{"compound": "hydroxylated monoclinic HfO2(-111), with 2.3 terminal OH and 2.3 bridging OH per nm²", "system": "Si atom (bonded to 2 H, and to O and Hf of the surface) of intact adsorbed SiH2, coverage 0.76 per nm²", "method": "r²SCAN+rVV10", "smallest bonded Si–H distance [angstrom]": 1.50, "largest bonded Si–H distance [angstrom]": 1.51, "d(Si–O_surf) [angstrom]": 1.81, "d(Si–Hf_surf) [angstrom]": 2.79, "vertical distance above the highest heavy atom of the adsorbate-free surface [angstrom]": 0.8}
{"compound": "low-cristobalite SiO2 (101) facet terminated by single silanols at 4.9/nm²", "system": "Si atom (in a molecule with no bond to the surface; bonded to 3 H and N) of intact adsorbed SiH3(NMe2), coverage 0.61 per nm²", "method": "r²SCAN+rVV10", "smallest bonded Si–H distance [angstrom]": 1.48, "largest bonded Si–H distance [angstrom]": 1.49, "d(Si–N) [angstrom]": 1.75, "vertical distance above the highest heavy atom of the adsorbate-free surface [angstrom]": 1.7}